First-principles data

When cubic HfB12(100)/orthorhombic IrGe(001) is calculated with r2SCAN+rVV10, the ideal work of separation is 2.95 J/m2, the shortest distance across the interface is 2.11 angstrom and the Φ(HfB12) − Φ(IrGe) is -0.626 eV. We ran r2SCAN+rVV10 on hexagonal V2AlC(0001)/hexagonal PbI2(0001) [4H polytype] (remark: this method failed a lab check: work of separation) and found that its ideal work of separation is 1.57 J/m2. We ran r2SCAN+rVV10 on pyrite-type CuS2(100)/hexagonal Ru(0001), fit 2 and found that its ideal work of separation is 2.85 J/m2, its shortest distance across the interface is 2.25 angstrom and its Φ(CuS2) − Φ(Ru) is 0.0886 eV. When rutile CoF2(100)/trirutile ZnSb2O6(100) is calculated with r2SCAN+rVV10, the ideal work of separation is 2.27 J/m2, the shortest distance across the interface is 1.93 angstrom and the dipole-induced potential shift at the interface is -0.149 eV. When hexagonal Mg(0001)/tetragonal Nb3B2(100) is calculated with r2SCAN+rVV10, the ideal work of separation is 2.37 J/m2, the shortest distance across the interface is 2.37 angstrom and the Φ(Mg) − Φ(Nb3B2) is -0.142 eV. We ran r2SCAN+rVV10 on monoclinic Ir4Si5(001)/hexagonal YCuO2(10-10) (remark: this method failed a lab check: work of separation) and found that its ideal work of separation is 2.10 J/m2. When antifluorite Na2Te(111)/cubic GaSb(111)A is calculated with r2SCAN+rVV10, the ideal work of separation is 0.405 J/m2, the shortest distance across the interface is 3.03 angstrom and the dipole-induced potential shift at the interface is -1.53 eV. We ran r2SCAN+rVV10 on Fm-3m Pt(111) on P42/m La2Pd2O5(110) (remark: this method failed a lab check: work of separation) and found that its ideal work of separation is 1.89 J/m2. When rhombohedral Sr2NBr(10-11)/monoclinic Cu2SiS3(010) is calculated with r2SCAN+rVV10, the ideal work of separation is 0.523 J/m2, the shortest distance across the interface is 2.32 angstrom and the dipole-induced potential shift at the interface is -1.46 eV. When tetragonal BaO2(001)/tetragonal CuGaSe2(110) is calculated with r2SCAN+rVV10, the ideal work of separation is 0.468 J/m2, the shortest distance across the interface is 1.92 angstrom and the dipole-induced potential shift at the interface is -1.29 eV. When cubic Y2O3(110)/rhombohedral RbIO3(11-20), fit 2 is calculated with r2SCAN+rVV10, the ideal work of separation is 0.757 J/m2, the shortest distance across the interface is 1.99 angstrom and the dipole-induced potential shift at the interface is -0.861 eV. When Pnma FeB(210) on Pnma CoB(210) is calculated with r2SCAN+rVV10, the ideal work of separation is 5.11 J/m2, the shortest distance across the interface is 1.81 angstrom and the Φ(FeB) − Φ(CoB) is -0.319 eV. When body-centered tetragonal In(101)/cubic LuPd(110) is calculated with r2SCAN+rVV10, the ideal work of separation is 1.82 J/m2, the shortest distance across the interface is 2.69 angstrom and the Φ(In) − Φ(LuPd) is 0.401 eV. We ran r2SCAN+rVV10 on rhombohedral LiRhO2(0001)/tetragonal CuGaS2(101) and found that its ideal work of separation is 0.490 J/m2, its shortest distance across the interface is 1.92 angstrom and its dipole-induced potential shift at the interface is -1.55 eV. We ran r2SCAN+rVV10 on P-3m1 SrZn2As2(0001) on F-43m InP(111)A, fit 2 and found that its ideal work of separation is 1.02 J/m2, its shortest distance across the interface is 2.53 angstrom and its dipole-induced potential shift at the interface is 0.502 eV. When Fm-3m PbS(110) on Fm-3m Rb2Se(110), fit 2 is calculated with r2SCAN+rVV10, the ideal work of separation is 0.754 J/m2, the shortest distance across the interface is 2.84 angstrom and the dipole-induced potential shift at the interface is 1.22 eV. We ran r2SCAN+rVV10 on the Mg(0001)/TiN(001) (rock salt structure) interface and found that its ideal work of separation is 1.08 J/m2, its work of adhesion (lesser of the work of separation and twice the metal surface energy) is 1.08 J/m2, its contact angle θ is 51.3 degrees and its interface distance d_int is 2.41 angstrom. When P-31m InSiTe3(0001) on Cmcm CaSO4(100) is calculated with r2SCAN+rVV10, the ideal work of separation is 0.244 J/m2, the shortest distance across the interface is 3.28 angstrom and the dipole-induced potential shift at the interface is 0.0508 eV. When tetragonal MgF2(110)/rhombohedral NiBr2(0001), fit 2 is calculated with r2SCAN+rVV10, the ideal work of separation is 0.220 J/m2, the shortest distance across the interface is 3.04 angstrom and the dipole-induced potential shift at the interface is 0.0275 eV. When I-43m Ca4Al6O13(100) on Fd-3m Ge(100) is calculated with r2SCAN+rVV10, the ideal work of separation is 0.871 J/m2, the shortest distance across the interface is 1.84 angstrom and the dipole-induced potential shift at the interface is -2.02 eV. When cubic TiN(100)/tetragonal Dy2O2Te(101) is calculated with r2SCAN+rVV10 (remark: this method failed a lab check: work of separation), the ideal work of separation is 0.860 J/m2. When I-42m Cu2HgGeS4(001) on F-43m GaP(100) is calculated with r2SCAN+rVV10, the ideal work of separation is 1.53 J/m2, the shortest distance across the interface is 2.23 angstrom and the dipole-induced potential shift at the interface is -0.790 eV. We ran r2SCAN+rVV10 on bcc V(110)/hexagonal V2AlC(0001) and found that its ideal work of separation is 5.58 J/m2, its shortest distance across the interface is 2.41 angstrom and its Φ(V) − Φ(V2AlC) is 0.216 eV. When tetragonal SnO2(101)/orthorhombic Ca2SnO4(010), fit 3 is calculated with r2SCAN+rVV10, the ideal work of separation is 1.48 J/m2, the shortest distance across the interface is 2.05 angstrom and the dipole-induced potential shift at the interface is 2.36 eV. When rhombohedral LiRhO2(10-14)/cubic BaSnO3(100) is calculated with r2SCAN+rVV10, the ideal work of separation is 2.61 J/m2, the shortest distance across the interface is 2.07 angstrom and the dipole-induced potential shift at the interface is 0.166 eV. When the Al(111)/Al-terminated LiAlO2(101) (γ-LiAlO2 structure) interface is calculated with r2SCAN+rVV10 (remark: this method failed a lab check: a work of adhesion's change between two substrates), the ideal work of separation is 1.60 J/m2, the work of adhesion (lesser of the work of separation and twice the metal surface energy) is 1.60 J/m2 and the contact angle θ is 56.4 degrees. We ran r2SCAN+rVV10 on chalcopyrite AgInTe2(110)/rhombohedral KLuS2(10-11) and found that its ideal work of separation is 0.461 J/m2, its shortest distance across the interface is 2.52 angstrom and its dipole-induced potential shift at the interface is 1.57 eV. When cubic Ca(111)/orthorhombic LaYO3(110) is calculated with r2SCAN+rVV10 (remark: this method failed a lab check: work of separation), the ideal work of separation is 1.07 J/m2. We ran r2SCAN+rVV10 on hexagonal Pd2Si(10-10)/SiC(110) [F-43m] (remark: this method failed a lab check: work of separation) and found that its ideal work of separation is 2.83 J/m2. We ran r2SCAN+rVV10 on tetragonal Cu2ZnGeS4(001)/antifluorite K2S(110), fit 2 and found that its ideal work of separation is 0.615 J/m2, its shortest distance across the interface is 2.18 angstrom and its dipole-induced potential shift at the interface is 1.42 eV. When orthorhombic Sb2Se3(100)/cubic InP(110) is calculated with r2SCAN+rVV10, the ideal work of separation is 0.343 J/m2, the shortest distance across the interface is 2.82 angstrom and the dipole-induced potential shift at the interface is -0.744 eV. We ran r2SCAN+rVV10 on CsCl-type LiTl(100)/tetragonal Ba3SiO5(001) (remark: this method failed a lab check: work of separation) and found that its ideal work of separation is 0.720 J/m2.